First-principles data

When the hafnium niobium germanide Hf₂NbGe [P4/mmm] is calculated with PET-OMAD-S (machine-learned potential), the bulk modulus B is 126 GPa.
We ran rVV10 on Zr2S3Te [Pmn21] (remark: without LO-TO splitting) and found that its maximum zone-center phonon frequency (no LO-TO splitting) is 305 cm^-1.
We ran DFT-PBEsol on Mg3BN3 [P4/mmm] (-2.4% uniaxial strain along [001]) and found that its elastic strain energy is 5.024 meV/atom and its uniaxial stress (tension positive) is -6.193 GPa.
We ran rev-vdW-DF2 on the indium gold phosphide In₃AuP₄ [I4̄2m] and found that its computed Eg is 0.0 eV.